DFT results

[r2SCAN+rVV10] monoclinic Sr3Ge2P4 (space group P21/c): lattice vibrational free energy at 50 K = 35 meV/atom, lattice vibrational free energy at 100 K = 31 meV/atom, lattice vibrational free energy at 200 K = 14 meV/atom, lattice vibrational free energy at 298 K = -14 meV/atom, lattice vibrational free energy at 600 K = -142 meV/atom, lattice vibrational free energy at 1000 K = -370 meV/atom
[r2SCAN meta-GGA] orthorhombic SrYCuS3 (space group Pnma): lattice vibrational free energy at 50 K = 33 meV/atom, lattice vibrational free energy at 100 K = 30 meV/atom, lattice vibrational free energy at 200 K = 12 meV/atom, lattice vibrational free energy at 298 K = -17 meV/atom, lattice vibrational free energy at 600 K = -146 meV/atom, lattice vibrational free energy at 1000 K = -377 meV/atom